- trigonal AlGaN2 (P3m1), 1/1 SL: DFT (LDA) electron effective mass 0.25 electron masses
- rhombohedral InBiTeSe (R3m), 1/1 SL: hybrid DFT (HSE06) (remark: doubtful) electron effective mass 0.12 electron masses
- monoclinic HfZrO4 (Pm), 3/3 SL: DFT (PBEsol) (remark: doubtful) electron effective mass 1.29 electron masses
- Li2Lu2Pd2SiGe (R3m), 2 + 2 superlattice: DFT (r2SCAN) electron effective mass 0.36 electron masses
- 3C-SiC: hybrid DFT (HSE06) electron effective mass 0.28 electron masses; vs measured: electron mass 0.345 m_e (cubic, average mass at X valley)